Calculated properties

Task: estimate the HSE06+D3 result for monoclinic SbSBr (C2/m, #12) (remark: without LO-TO splitting).
Answer: highest phonon wavenumber at q = 0 (without LO–TO splitting) 339 cm^-1

Q: What does r2SCAN meta-GGA give for monoclinic Al$_{5}$N$_{2}$Sb$_{2}$P (Cm, #8)?
A: The mean atomic volume is 18.1 Å³/atom.

Task: estimate the PET-OMat-S (machine-learned potential) result for MnCo2Sn (Fm-3m) (-3% biaxial strain in the (001) plane).
Answer: minimum optical phonon frequency ω$_{min}$ at the Γ point (imaginary modes negative) 191.5 cm^-1

Q: What does DFT-LDA give for orthorhombic Pt$_{2}$SrBaGe$_{6}$ (Amm2, #38)?
A: The density of electronic states g(E) within roughly 0.4 eV on either side of the Fermi level is 0.329 states/eV per atom.

Q: What does rev-vdW-DF2 give for trigonal MoNbS$_{3}$Se (P3m1, #156)?
A: The mean atomic volume is 19.5 Å³/atom.

Q: What does r2SCAN meta-GGA give for Li2ZnAsS4 (I-42m)?
A: The density is 2.860 g/cm3, the mean nearest-neighbour distance is 2.353 Å, the cell parameter a is 5.362 Å, the c lattice constant is 11.40 Å and the average of the 4 shortest interatomic distances from the Li site is 2.409 Å.

Experiment gives unstrained ZnS (4H, P63mc) a band gap of 3.85 eV.
Task: estimate the B1WC result for 4H-ZnS (uniaxial strain ε = -1.2% along [11$\bar{2}$0]).
Answer: computed band gap 3.22 eV

Task: estimate the SevenNet-0 (machine-learned potential) result for orthorhombic WSiC$_{2}$ (Pmc2$_{1}$, #26) (remark: without LO-TO splitting).
Answer: highest phonon wavenumber at q = 0 (without LO–TO splitting) 741 cm^-1

Task: estimate the OFR2 result for monoclinic NiAgO$_{2}$ (C2/m, #12).
Answer: density of electronic states g(E) within roughly 0.4 eV on either side of the Fermi level 0.628 states/eV per atom

Q: What does HSE06 hybrid DFT give for orthorhombic KAu2PSe4 (I222) (at a pressure of 1.5 GPa)?
A: The minimum optical phonon frequency ω$_{min}$ at the Γ point (imaginary modes negative) is 20.09 cm^-1.

Task: estimate the DFT-LDA result for B19 MoRh (Pmma).
Answer: formation energy from the elements -0.23 eV per atom

Task: estimate the r²SCAN+rVV10 result for trigonal ZrWS$_{2}$Se$_{2}$ (P3m1, #156) (+0.8% biaxial strain parallel to (0001)).
Answer: cell parameter a 3.450 Å, c lattice constant 12.68 Å, density 6.317 g/cm3, mean nearest-neighbour distance 2.540 Å, minimum distance from Se to its nearest neighbors 2.574 Å and maximum distance from Se to its first-shell neighbors 2.666 Å

Q: What does HSE12 give for tetragonal Ni$_{5}$MnP (P4/mmm, #123)?
A: The magnetization M is 0.95 μB per atom.

Task: estimate the r²SCAN+rVV10 result for orthorhombic Al$_{2}$V (Cmmm, #65).
Answer: density of electronic states g(E) within roughly 0.2 eV on either side of the Fermi level 0.633 states/eV per atom, directionally averaged bare plasma frequency 3.882 eV and product of resistivity and electron mean free path, averaged over directions 11.82 10⁻¹⁶ Ω m²

Q: What does HSE06 hybrid DFT give for tetragonal BeSe (P4$_{2}$/mnm, #136)?
A: The highest Γ-point phonon frequency of the simulation cell is 576.2 cm^-1.

Q: What does r²SCAN+rVV10 give for rhombohedral CBiO$_{3}$ (R$\bar{3}$m, #166)?
A: The formation energy from the elements is -1.36 eV per atom.